Computed values

## Al(CH₃CH(CH₂)CH₃)2(ad) → Al(CH₃CH(CH₂)CH₃)(ad) + CH₃CH(CH₂)CH₃(ad) on RuAl(110) (Al/Ru-terminated)
optB88-vdW//rev-vdW-DF2 results
remark: the same calculation in rev-vdW-DF2 missed its lab check
barrier height from the adsorbed reactant to the transition state: 0.14 eV

## α-GaN, complex formed by a vacant N site and substitutional In on the Ga site (Va_N–In_Ga), charge 0, spin 1/2, about Cs symmetry, nucleus: Ga with 4 N at 1.93 to 1.95 Å, 3.14 Å from the atom with the most spin
r2SCAN on HSE06 geometries results
remark: the isotropic part lacks core polarization; in a test radical the isotropic part was over 25% off the all-electron value
A_iso(⁶⁹Ga): 81.3 MHz
axial hyperfine coupling constant b of ⁶⁹Ga (with A∥ = a + 2b): 5.18 MHz

## product complex of the gas-phase ligand exchange Pt(CH3)2(cod) + SiCl4 → Pt(CH3)(cod)Cl + SiCl3CH3, singlet; cod: 1,5-cyclooctadiene
r2SCAN-D4//ωB97X-D3(BJ) results
remark: not checked against measurements
enthalpy minus the summed enthalpies of the isolated reactants, all at 298 K: -78.2 kJ/mol

## hexagonal La2O3 [P-3m1], Zn on La's site, charge 0, spin 1/2, about Cs symmetry, nucleus: La with 7 O at 2.34 to 2.80 Å, 2.8 Å from the atom with the most spin, mean of 2 alike
DD-PBE0 on HSE06 geometries results
remark: a lower, rearranged state exists
site spin magnetisation (Voronoi-cell integration): -0.005 electrons

## C [Fd-3m], Pt substitutional (Pt_C), spin magnetic moments of 0 and 1 μB in charge states +2 and +1, respectively
DFT (r2SCAN) results
remark: the carrier changes its orbital on the way; such barriers missed their lab check, and real ones can be far lower
classical barrier for hole capture at charge state +1 (configuration-coordinate diagram): 0.36 eV
Marcus barrier for hole capture in charge state +1: 0.36 eV

## SiH₄* → SiH₃* + H* on Ru/Si-terminated RuSi(110) (CsCl-type) with 13.4 O per nm² already adsorbed, in-plane cell area 0.97 nm²
rev-vdW-DF2 results
remark: this method missed its lab check on clean surfaces' barriers; the layer has a lower arrangement that the search missed; the surface itself rearranges; counts from the reactant's rearranged layer; the top may be too high, as its layer is in a higher form than the reactant's; may include a further rebuilding of the surface; DFT didn't follow the whole path; an earlier saddle may be higher
Ea,app (from the gas-phase reactant): 0.31 eV

## an extra Ir atom in amorphous TiSi2O6, Fermi level at mid-gap
PBEsol on r2SCAN geometries results
remark: not checked against measurements; a learned potential made the glass
lowest-energy charge state: 1 e

## zinc-blende GaAs, complex formed by a vacant Ga site and substitutional Sn on the Ga site (Va_Ga–Sn_Ga), charge -1, spin 1/2, about C1 symmetry, nucleus: As with 3 Ga at 2.42 to 2.45 Å, 3.65 Å from the atom with the most spin
r2SCAN on HSE06 geometries results
remark: probably depends on the cell's size; sensitive to the k-mesh; the isotropic part lacks core polarization; in a test radical the isotropic part was over 25% off the all-electron value
⁷⁵As isotropic hfcc: 120 MHz
⁷⁵As anisotropic hyperfine constant b (A∥ = a + 2b): 18.9 MHz

## (2×1)-reconstructed Si₀.₅Ge₀.₅(100) surface with each dimer atom terminated by one hydrogen atom, etch step (*Si)Ge(OH)3 + H2O(g) + H2O(g) → *SiH + Ge(OH)4(g) + H2O(g) (H2O breaking the last Ge-Si back bond, with a second H2O as the proton's relay; once the site has reacted with 2 H2O), at the Ge atom initially coordinated to three O at 1.78, 1.79 and 1.80 Å and one Si at 2.39 Å, breaking the 2.39 Å bond, 1.22 nm² supercell
transition-state theory on HSE06-D3(BJ)//r2SCAN+rVV10 with a ωB97M-V cluster correction results
remark: r2SCAN+rVV10 missed its lab check on barriers; a lower path may exist; one random arrangement of the alloy
log10(k/s⁻¹) for barrier crossing from the adsorbed state at 25 °C: -22.6
log10(k/s⁻¹) for barrier crossing from the adsorbed state at 250 °C: -7.7
log10(k/s⁻¹) for barrier crossing from the adsorbed state at 600 °C: 0.2

## bulk crystalline AgCl [Fm-3m], etch reaction AgCl(s) + Hhfac(g) → Ag(hfac)(g) + HCl(g)
r2SCAN+rVV10 results
overall reaction energy per removed atom: 2.82 eV

## α-cristobalite SiO2(101) with 4.9 single silanols per nm², band of the bend of OH bonded to Si (the 3rd highest in wavenumber of 3 such; one mode per cell) at the reacting site before the step Ge-O-H* + Hf(NMe2)4 → Ge-O-Hf(NMe2)3* + HNMe2 (earlier: GeCl4 binds at O-H and loses Cl as HCl, then H2O replaces the grafted group's Cl with OH, releasing HCl (three times)), 1.6 nm² cell
DFT (PBEsol) results
remark: not checked against measurements; rough, from few k-points
per-cell infrared absorption intensity summed over x and y in the surface plane: 61 km/mol

## HfN [Fm-3m], freestanding 1.13 nm thick membrane with (100) surface orientation, made, 5 atomic layers thick, [001] transport direction, T = 300 K
RPBE on rescaled r2SCAN geometries results
remark: not checked against measurements
ballistic electrical conductance per unit transverse length: 12.9 G₀/nm
area-normalized ballistic conductance: 0.876 ×10¹⁵ S/m²
specific ballistic conductance (G/A) divided by its bulk value: 0.841
electrical conductivity normalized to the bulk value for the same constant relaxation time: 0.707

## Al₂O₃/GaN(0001) interface, Ga vacancy (charge -3; 4.2 Å into the GaN from the interface at the N face (000-1) of GaN; nearest its centre are N at 2.1 Å, N at 2.2 Å and N at 2.2 Å) in a stack
PBEsol on HSE06 geometries results
remark: atoms' shifts narrowly missed their lab check; one small model of the interface; the glass has partly ordered
defect-induced initial-state N 1s core-level shift for one atom 2.1 Å from the defect center: -2.46 eV
mean defect-induced chemical shift of the nitrogen 1s binding energy (initial state, 2 atoms at 2.2 Å from the defect centre): -2.43 eV
defect-induced initial-state N 1s core-level shift for one atom 2.3 Å from the defect center: -2.34 eV
defect-induced initial-state Ga 2p core-level shift for one atom 3.0 Å from the defect center: -1.37 eV
initial-state contribution to the defect-induced Ga 2p binding-energy shift ΔEB, averaged over 6 atoms 3.1 Å from the defect center (algebraically lower of 2 distinct shifts at that distance): -1.32 eV
mean defect-induced chemical shift of the gallium 2p binding energy (initial state, 2 atoms, higher-valued of 2 environments at 3.1 Å from the defect centre): -1.27 eV

## θ-TaN(0001), with a full layer of NH in the places of the next N, N atom (in C6H18HfN3; bonded to 2 C and Hf; accepting an H bond from N; one of 3 alike) of the adsorbed product of the step N-H* + Hf(NMe2)4 → N-Hf(NMe2)3* + HNMe2, surface concentration Γ = 1.12 nm⁻²
PBEsol ΔSCF on r2SCAN+rVV10 geometries results
remark: not checked against measurements; an idealized termination; the program warned about the relaxation's electronic state; the slab is probably too thin, so it may be 0.4 eV off; the product may have lower forms
N 1s CLS (reference: N bonded to 2 C and Hf in gaseous Hf(NMe2)4, adsorbate-free surface WF added): -2.54 eV

## substitutional Co (for Cu) at the Al-terminated θ-CuAl₂ (001) ‖ TiN (001) coincidence-site interface, areal solute density 1/0.72 nm⁻², commensurate 1:4 surface cells, θ = 0°, ε(TiN) = 0.3%, 0.3%
RPBE results
remark: the same calculation in r2SCAN missed its lab check; an idealized interface, with no sites tried inside the TiN
change in ideal work of separation per segregant atom, Rice-Wang thermodynamic model, segregant on the TiN fracture surface (negative if embrittling): 4.61 eV

## Si₂Cl₆(ads) → SiCl₂SiCl₃(ads) + Cl(ads) on NbSi₂(10-12) (Si termination, I precoverage 5.2 nm⁻²), in-plane cell area 1.53 nm²
rev-vdW-DF2 results
remark: this method missed its lab check on clean surfaces' barriers; DFT didn't follow the whole path; it binds differently on the clean surface
change in transition-state energy from the clean surface, with both energies relative to the gas: 0.80 eV

## lone Ag atom adsorbed on Ir(111) with both in-plane lattice constants expanded by 1.5%
RPBE results
remark: not checked against measurements
hopping barrier along the easiest diffusion direction: 0.092 eV

## hydroxylated HfO₂(-111) (monoclinic) with 2.3 terminal OH, 2.3 bridging OH and 2.3 H₂O per square nanometre, reaction O-H* + SiH3(NiPr2) → O-SiH3* + HNiPr2 (first ligand exchange), A = 1.31 nm² per surface cell
rev-vdW-DF2//r2SCAN+rVV10 results
remark: r2SCAN+rVV10 missed its lab check on barriers; a higher saddle may lie on the way; the by-product is still bonded; the path ends above the lowest product, and the step's own rise may be far lower
overall activation energy, largest rise from any state to a later one, with desorption included: 0.87 eV

## shorted MIM capacitor with a wurtzite Al₀.₆₇Sc₀.₃₃N(0001) dielectric and Mo(110) electrodes, 8 cation planes thick, ordered alloy with zigzag chains of the rarer cation, bcc Mo strained to fit the film, abrupt single-domain model, with Nb in place of the metal of the electrode's first plane at its top interface, polarized toward the top interface
PBEsol with a finer k-mesh on r2SCAN+rVV10 geometries results
remark: the same calculation in HSE06 missed its lab check
electron Schottky barrier height with polarization pointing away from the interface: 0.81 eV
electron Schottky barrier height with polarization pointing toward the interface: 1.12 eV
hole Schottky barrier height with polarization pointing away from the interface: 2.04 eV
Schottky barrier for holes ΦBp (P toward the contact): 1.74 eV

## cubic Y2O3 [Ia-3], Ca on Y's site next to F on O's site, charge -1, spin 1/2, on the Y site with 6 O at a mean 2.28 Å, about C1 symmetry, nucleus: O with 4 Y at 2.21 to 2.28 Å, 2.25 Å from the atom with the most spin
r2SCAN on HSE06 geometries results
remark: in a test radical the isotropic part was over 25% off the all-electron value
¹⁷O isotropic hyperfine coupling constant: -16.5 MHz
¹⁷O anisotropic HFCC A_aniso (A∥ = A_iso + 2A_aniso): -3.96 MHz

## one N atom on a free-standing graphene sheet with the six carbons of one ring removed, atom at the site where it lands
r2SCAN+rVV10 results
largest absolute site moment pointing against the main moment, in its PAW sphere: 0.58 μB
maximum local moment magnitude, PAW-sphere integrated: 0.58 μB

## Ge-I, P–vacancy pair (Va_Ge–P_Ge), at the measured lattice, charge 0, spin 1/2, about Cs symmetry, nucleus: Ge with 4 Ge at 2.45 to 2.46 Å, 4.16 Å from the atom with the most spin
PBEsol on HSE06 geometries results
remark: probably depends on the cell's size; sensitive to the k-mesh; rough, as it's sensitive to the k-mesh; the isotropic part lacks core polarization
isotropic component of the germanium-73 hyperfine tensor: -5.18 MHz
⁷³Ge anisotropic hf coupling A_aniso (A∥ = A_iso + 2A_aniso): -1.73 MHz

## HfZrO₄ [Pc], substitutional La on the Zr site (La_Zr), spin magnetic moments of 1 and 0 μB in charge states 0 and -1, respectively
HISS results
remark: the same atoms are lower as another defect; such barriers missed their lab check, and real ones can be far lower
ΔEb for electron capture, q = 0 (classical, from potential energy curves along the configuration coordinate): 1.48 eV
Marcus activation energy for electron capture by the defect in charge state 0: 2.37 eV

## dissociation of Al(CH₃)₂Cl* into Al(CH₃)Cl* and CH₃* on the Al/Ir-terminated IrAl(110) surface precovered with 15.6 Ir atoms per nm², in-plane cell area 1.02 nm²
rev-vdW-DF2 results
remark: this method missed its lab check on clean surfaces' barriers; a bond is so stretched that an adsorbate may be little more than its pieces; an adsorbed state may be short-lived; it may split as it lands; further bonds break past the saddle
barrier height from the adsorbed reactant to the transition state: 0.20 eV